Simulation summary

When Ge₃Hf₃N₈ (No. 6) is calculated with GGA-PBE, the volume per atom is 15 Å³ per atom.
We ran GGA-PBE on AgCo₇O₈ (No. 166) (uniaxial strain ∥ [0001]: +1.5%) and found that its volume per atom is 10 Å³ per atom.
When ordered CdS₀.₅Te₀.₅ (No. 156) (P3m1 atomic arrangement with 38% mixed pairs) is calculated with r²SCAN, the volume per atom is 30 Å³ per atom.
When Mg₂ZnO₃ (No. 164) (-1% biaxial strain parallel to (0001)) is calculated with DFT-LDA, the volume per atom is 9 Å³ per atom.